PtTi3Si4 (Amm2, #38), same cell size and shape as PtNi3Si4; r2SCAN; density of states within about 0.2 eV of the Fermi energy 0.577 states/eV per atom
Sr2CaCr2O6 (I4/mmm, #139); PBE+U; volume 13.6 Å^3/atom
Fe2Pt3Ni3 (P4mm, #99); PBEsol; density of states within about 0.2 eV of the Fermi energy 0.918 states/eV per atom; spin polarization around the Fermi energy -55.71 %; maximum atom-resolved spin moment 3.026 μB
Ga3N2Sb (P3m1), +0.75% biaxial strain in the (0001) plane; MS2 (remark: doubtful: the k-mesh, or the interpolation on it, may be too coarse); density of states within about 0.2 eV of the Fermi energy 0.183 states/eV per atom
HgY (Pm-3m, #221); r2SCAN; density of states within about 0.2 eV of the Fermi energy 0.737 states/eV per atom; average v_F 4.978 10⁵ m/s; Hill shear modulus 31.48 GPa; Hill Young's modulus E_H 82.65 GPa; elastic constant C11 101.7 GPa; elastic constant C12 59.48 GPa
YGa2AlN4 (Pm, #6); HSE06@PBE; calculated lowest direct bandgap 3.044 eV
rock-salt TiN (Fm-3m); PBEsol; density of states within about 0.2 eV of the Fermi energy 0.423 states/eV per atom; average v_F 7.056 10⁵ m/s
RbSr3AsSe2 (P4/mmm, #123), biaxially strained by -1% in the (001) plane; PET-OMat-S (machine-learned potential); strain energy E_s 1.441 meV/atom; mean in-plane stress (negative in compression) -0.631 GPa
Ag10Cu2Sn3Sb (Pm), -1.6% uniaxial strain along [010]; MACE-MPA-0 (machine-learned potential); volume 18.7 Å^3/atom
TiSn2S3Se3, nanosheet, uniaxial Δa/a_0 = +1%, with a the shortest lattice vector; HSE06 (remark: doubtful); CBM depth below vacuum 5.76 eV
BiVSe4 (P-6m2); PBE; magnetic moment per atom 0.17 μB/atom
MgCd2ZnO4 (P3m1, #156); PBEsol; elastic constant C44 19.01 GPa
CdZnTe2 (P63mc); PBE; volume 32.9 Å^3/atom
Rb2TeCl3Br3 (R3m, #160); PBEsol; formation energy -1.28 eV/atom
h-magnesium oxide (P6_3/mmc, #194), biaxially strained by -0.8% in the (11-20) plane; rigid-ion Morse (force field); strain energy E_s 0.631 meV/atom; mean in-plane stress (negative in compression) -1.113 GPa
WMo2 (I4/mmm); PBE; ρλ along the c-axis 6.665 10⁻¹⁶ Ω m²